{"compound": "tetragonal GeSi₃", "space_group": "P4̄m2", "system": "Cd on the Si site, ordered alloy, Wyckoff position 2g with 2 Si and 2 Ge neighbors at an average distance of 2.38 Å", "method": "hybrid DFT (HSE06)", "remark": "this charge state isn't settled", "d_min(Cd–Si), q = +1 [Å]": 2.48, "Cd off-site displacement, q = +1 [Å]": 0.12}